With HISS, we obtain for V_O + N near the interface of a-La2O3 on a-SiO2 (z = 1.8 Å into amorphous La2O3, with z = 0 at interface 1) (remark: one site in one model; the passivant doesn't stay bonded at the defect; includes a wider rearrangement of the stack; an unsure charge correction; its depth differs with its charge; the same calculation in HSE06 missed its lab check) a transition level above valence band of amorphous La2O3 (+4/+1) of 2.78 eV.
With r2SCAN, we obtain for V_O + N near the interface of a-La2O3 on a-HfO2 (z = 0.5 Å into amorphous HfO2, with z = 0 at interface 1) (remark: one site in one model; includes a wider rearrangement of the stack; the same calculation in HSE06 missed its lab check) a transition level above valence band of amorphous La2O3 (+5/+4) of 0.47 eV, a transition level above valence band of amorphous La2O3 (+4/+3) of 1.14 eV, a transition level above valence band of amorphous La2O3 (+4/-1) of 1.05 eV, a transition level above valence band of amorphous La2O3 (+3/+1) of 1.04 eV and a transition level above valence band of amorphous La2O3 (+1/-1) of 1.02 eV.